Computed values

SCAN gives Mg substituting for Ti (13-fold site) in ZrTi3Ru2 (P4/mmm) (1 in 12) a mean density of states in a window of roughly ±0.4 eV centred on E<sub>F</sub> of 0.701 states/eV per atom.
HSE06 gives Nb<sub>3</sub>Mo<sub>3</sub>PbSi (R3, rhombohedral) a mean density of states in a window of roughly ±0.4 eV centred on E<sub>F</sub> of 0.341 states/eV per atom.
HSE12 gives Y2CuZnAs2O2 (P-4m2) a mean density of states in a window of roughly ±0.4 eV centred on E<sub>F</sub> of 0.132 states/eV per atom.
OFR2 gives Fe3Pd2Pt2Ni2 (Cm) a mean density of states in a window of roughly ±0.4 eV centred on E<sub>F</sub> of 0.816 states/eV per atom, a spin polarization ratio near the Fermi energy of -54.28 % and a maximum site-projected spin moment of 3.168 Bohr magnetons.
LDA predicts that Ti<sub>3</sub>Pd<sub>5</sub> (Ibam, orthorhombic) has a mean density of states in a window of roughly ±0.4 eV centred on E<sub>F</sub> of 0.815 states/eV per atom.
r2SCAN gives C substituting for Si in Ti5Si3 (P63/mcm) (16.7% C) a mean density of states in a window of roughly ±0.4 eV centred on E<sub>F</sub> of 0.641 states/eV per atom.
HSE06 predicts that an Al-on-Sb substitution in Zr<sub>6</sub>BiSb (Pm-3, cubic) (1 out of 8) (remark: doubtful: the cells may differ in a second way, such as a distortion that only some of them made, so their differences needn't come from the stated change) has a mean density of states in a window of roughly ±0.4 eV centred on E<sub>F</sub> of 0.953 states/eV per atom.
LDA predicts that AuCuIn<sub>2</sub>Sn<sub>4</sub> (P3m1, trigonal) has a mean density of states in a window of roughly ±0.4 eV centred on E<sub>F</sub> of 0.462 states/eV per atom.